Q: What does r2SCAN give for Ta6Cr7 (space group R-3m, #166)?
A: The unscreened plasma energy of free electrons is 2.97 eV, the least unscreened plasma energy over polarisations is 2.42 eV, the lowest plasmon is 9.84 eV, the sunlight absorbed by an opaque piece is 38 %, the daylight through a 10 nm film is 10 % and the width of hyperbolic range is 0.00 eV.

Task: estimate the r2SCAN result for TiTaCrCo (space group F-43m, #216).
Answer: net magnetic moment 0.00 μB/atom

Task: estimate the r2SCAN result for BaNiIrAs2 (space group I-4m2, #119).
Answer: formation energy -0.71 eV/atom

Q: What does r2SCAN give for La2Ru3Sn5 (space group Ibam, #72)?
A: The states at the Fermi level per eV per atom of its element (La 5d) is 0.20, the states at the Fermi level per eV per atom of its element (La 4f) is 0.036, the states at the Fermi level per eV per atom of its element (Ru 4d) is 0.31, the states at the Fermi level per eV per atom of its element (Sn 5s) is 0.012 and the states at the Fermi level per eV per atom of its element (Sn 5p) is 0.12.